DFT results

NaMgAs (space group P4/nmm)
functional: HSE06 hybrid DFT
theoretical minimum vertical gap between the valence and conduction bands: 1.82 eV
theoretical band gap in the presence of spin-orbit coupling: 1.73 eV

BaGdCl5 (space group C2/c)
functional: an estimate of Ce³⁺'s light (r2SCAN+U ΔSCF and a learned potential's force constants)
estimated Ce³⁺ Stokes shift: 0.13 eV
est. emission FWHM per band (Ce³⁺ doublet, 300 K): 140 meV

Ca$_3$PtN (space group Pnma)
functional: r2SCAN meta-GGA
bulk modulus K: 65 GPa

Mg$_2$SnGeP$_4$ (space group I$\bar{4}$), start: r²SCAN
functional: GW (G0W0 from r2SCAN)
theoretical bandgap: 2.46 eV

Hf$_3$TiN$_2$(031) surface (space group Amm2)
functional: r2SCAN meta-GGA
surface energy per unit area: 2.25 J m⁻²

Ba$_7$Sr$_8$MnO$_{16}$ (space group C2/m)
functional: r2SCAN meta-GGA
theoretical bandgap: 1.80 eV

Er$_5$Sc$_2$Pd$_2$Sn$_2$(011) surface (space group Imm2)
functional: r2SCAN meta-GGA
surface energy per unit area: 0.94 J m⁻²

BaY2S4 (space group Pnma)
functional: r2SCAN for the defects, against the other code's G0W0 band edges
p-type Fermi-level pinning energy relative to the G₀W₀ valence band maximum: 0.44 eV
n-type doping limit below the G0W0 CBM: -0.91 eV

La2NiRh2 (space group Cmce)
functional: RPBE
remark: −0.22 eV on another face
RPBE adsorption energy of N: -0.54 eV

Nd$_5$GaBi$_3$ (space group P6$_3$/mcm)
functional: r2SCAN+rVV10
ΔE$_f$: -0.99 eV/atom

RbV3O8 (space group P21/m)
functional: HSE06 hybrid DFT
theoretical bandgap: 3.46 eV

ZrNiAl (space group P$\bar{6}$2m)
functional: r2SCAN+rVV10
net spin moment: 0.00 μB per atom

MgZn$_2$(AsO$_4$)$_2$ (space group P2$_1$/c)
functional: HSE06 hybrid DFT
volume per atom: 13.4 Å^3/atom

Na$_2$SnTeO$_6$ (space group P2$_1$/c)
functional: HSE06 hybrid DFT
theoretical bandgap: 3.05 eV

HgBe26Se27 (space group F-43m), (110) surface
functional: r2SCAN meta-GGA
surface energy per unit area: 0.51 J m⁻²

Sc$_2$Mn$_3$Ir (space group C2/m)
functional: r2SCAN meta-GGA
stabilisation energy of non-collinear magnetic order with respect to the lowest-energy collinear order: 0.0 meV per magnetic atom
energy lowering due to spin noncollinearity with the structure frozen: 0.0 meV per magnetic atom
E(lowest coplanar or collinear) − E(noncoplanar): 0.0 meV per magnetic atom
energy gain of the lowest magnetic state found (collinear or noncollinear) over the trial's own order: 0.0 meV per magnetic atom
net magnetisation per magnetic atom with non-collinear spins allowed: 0.78 μ_B
μ₀M (noncollinearity allowed): 0.28 T

BaBi$_2$O$_6$ (space group P$\bar{3}$1m)
functional: r2SCAN meta-GGA
energy to create one oxygen vacancy on a crystal facet: -0.53 eV

HfTi$_4$N$_6$ (space group Cmcm), phosphorus dissolved at low concentration
functional: r2SCAN meta-GGA
ΔH$_{sol}$(P on N site): 3.82 eV
E$_{sol}$(P_N) at the solubility limit: 5.61 eV
volume change per P atom substituting for N: 11.3 Å3

NaCuSe$_2$(031) surface (space group Pnnm)
functional: r2SCAN meta-GGA
surface energy per unit area: 0.29 J m⁻²

HoBa2Cl7 (space group P2_1/c)
functional: r2SCAN meta-GGA
separation between the STH level and the top of the valence band: 2.81 eV
self-trapping energy E$_{ST}$ of a hole: 1.059 eV

DyNiGe (space group Pnma)
functional: r2SCAN meta-GGA
bulk modulus K: 114 GPa

Ba$_{24}$SnNb$_{15}$O$_{64}$ (space group R3m)
functional: r2SCAN meta-GGA
volume per atom: 17.5 Å^3/atom

Sr$_4$GaSb(001) surface (space group Pnma)
functional: r2SCAN+rVV10
surface energy per unit area: 0.65 J m⁻²

KAs (space group P212121)
functional: r2SCAN meta-GGA
volumetric mass density: 3.02 g/cm³
formation energy with respect to competing phases: -24 meV atom⁻¹
E$_{coh}$ per atom: 2.45 eV/atom

IrSn$_2$(111) surface (space group Fm$\bar{3}$m)
functional: learned potential, on a structure that it relaxed and DFT didn't
CO adsorption energy from a machine learning potential (structure relaxed with that potential, not DFT): -1.12 eV

Ta$_2$Re$_3$Mn (space group P6$_3$/mmc)
functional: r2SCAN meta-GGA
ΔE$_f$: -0.20 eV/atom

312 MAX phase Ti$_3$SnC$_2$(0001) surface
functional: r2SCAN meta-GGA
work function Φ: 4.86 eV

La$_8$Hf$_{15}$MoIr$_{16}$ (space group P$\bar{4}$m2), spin-unpolarized
functional: r2SCAN meta-GGA
ΔE$_f$: -0.87 eV/atom

magnesium fluoride(201) surface (space group Pa$\bar{3}$)
functional: r2SCAN+rVV10
surface energy per unit area: 0.99 J m⁻²

La$_3$GaSe$_6$ (space group Cmc2$_1$)
functional: r2SCAN meta-GGA
bulk modulus K: 51 GPa

YFe2Si2 (space group I4/mmm), (001) surface
functional: r2SCAN meta-GGA
work function Φ: 2.49 eV

Sr$_2$MgAl$_3$ (space group Cm)
functional: r2SCAN meta-GGA
volumetric mass density: 2.89 g/cm³
formation energy with respect to competing phases: 28 meV atom⁻¹
E$_{coh}$ per atom: 2.90 eV/atom
density of states at the Fermi level: 0.43 per eV per atom